DFT results

crystal & space group & case & method & remark & result & expt. \\
\hline
SrTlO2Br & P21/m & - & DFT-HSE06 & - & calculated smallest direct gap 3.745 eV & - \\
cubic hafnium(IV) nitride & I-43d, #220 & Ti at the Hf position, 1 in 12 & DFT-HSE06 & - & calculated widest gap near the Fermi level 1.714 eV; calculated gap between filled and empty levels 1.714 eV & undoped Hf3N4 (cubic Th3P4 type, I-43d): band gap 1.8 eV (nearly direct; spectroscopy combined with theory, soft X-ray spectroscopy) \\
Li₄HF₃ & Pm-3m, #221 & - & DFT-HSE06 & - & calculated widest gap near the Fermi level 8.648 eV; calculated gap between filled and empty levels 8.648 eV & - \\
BaSrSn₃O₈ & Cm, #8 & - & MACE-MPA-0 (machine-learned potential) & - & formation energy -2.2 eV/atom & - \\
HfRuNiSi₂ & I-4m2, #119 & (1 0 0) facet, 5.7 Å film & r2SCAN+rVV10 & doubtful: it includes the strain energy of another functional's geometry & surface energy 2.7 J/m2 & - \\
Ca₂PtO₄ & Pbam, #55 & (1 0 0) facet, 5.7 Å film & vdW-DF-C09 & - & ionization energy 3.7 eV & - \\
SrGe₂I₅Br & Cm, #8 & - & r2SCAN+rVV10 & - & mean electron effective mass 0.54 m_e & - \\
MgLa₂Al & Fm-3m, #225 & (1 1 0) facet, 8.1 Å film & r2SCAN+SOC & - & surface energy 0.9 J/m2 & - \\
Bi2In2Sb2Te9 & - & sheet & DFT-PBEsol & - & lattice constant a 4.274 Å; lattice constant b 11.28 Å; height between the outermost atoms 7.360 Å & - \\
tribarium silicate & I4/mcm, #140 & Au at the Si position, 1 in 4 & vdW-DF-C09 & doubtful: it includes the strain energy of another functional's geometry & substitution energy 11.0 eV & - \\
Mn6GaGe & P-6m2 & - & DFT-PBEsol & - & density of states within about 0.4 eV of the Fermi level 1.304 states/eV per atom; spin polarisation near the Fermi level 45.03 %; largest spin moment on one atom 1.298 μB & - \\
Sr2HfPbO6 & P21/c & (010) surface, 8.8 Å film & DFT-r2SCAN & - & calculated band gap 2.0 eV & - \\
MgPd₂Cu & P4/mmm, #123 & neutral interstitial B, 32-atom cell & BEEF-vdW & - & density of states within about 0.4 eV of the Fermi level 0.260 states/eV per atom & - \\
Y₂Rh₂Zn & C2/c, #15 & (1 0 0) facet, 14.3 Å film & DFT-r2SCAN & - & surface energy 1.4 J/m2 & - \\
CaHgBr₂ & R-3m, #166 & (11-20) facet, 14.5 Å film & MS-PBEl & doubtful: it includes the strain energy of another functional's geometry & surface energy 0.2 J/m2 & - \\
ScCo₂ & P6₃/mmc, #194 & (10-10) facet, 8.2 Å film & DFT-r2SCAN & - & surface energy 1.9 J/m2 & - \\
BaNi₄Ga₆ & P-6m2, #187 & neutral Ni vacancy (8-fold site), 33-atom cell & DFT-r2SCAN & - & mean outward shift of the defect site's first shell of neighbours 0.087 Å; largest shift of a host atom 0.262 Å & - \\
InGa₇PSb₇ & Cm, #8 & neutral Sb self-interstitial, 32-atom cell, from the pure elements & DFT-HSE06 & doubtful: it includes the strain energy of another functional's geometry & formation energy 3.4 eV & - \\
tetragonal PbTiO3 & P4mm & Sb substituting for Pb, 1 in 8 & TM & doubtful: it includes the strain energy of another functional's geometry & substitution energy 1.0 eV & - \\
In₅GaAl₂As₈ & Amm2, #38 & - & DFT-HSE06 & - & density 5.128 g/cm³; mean distance to the nearest neighbour 2.521 Å; lattice constant a 8.406 Å; lattice constant b 8.400 Å; lattice constant c 11.90 Å; mean distance from In to its 4 nearest neighbours 2.628 Å & - \\
YAuCuSi2 & I-4m2 & - & DFT-PBEsol & - & volume 17 Å³/atom & - \\
TiAuZnGa & Pmmm, #47 & Mg at the Zn position, 1 in 8 & DFT-r2SCAN & - & density of states within about 0.4 eV of the Fermi level 0.562 states/eV per atom & - \\
MoIr₇ & Fm-3m, #225 & - & DFT-r2SCAN & - & density of states within about 0.4 eV of the Fermi level 0.751 states/eV per atom & - \\
Li4Sc3InTe8 & C2/m & - & HISS+SOC & doubtful: it includes the strain energy of another functional's geometry & energy of mixing from LiScTe2 and LiInTe2 in the Pnnm structure 7.997 meV/atom & - \\